{"formula": "Cs2InSb", "sg": "P21/m", "xc": "PBEsol", "mean atomic volume [Å³/atom]": 47.1}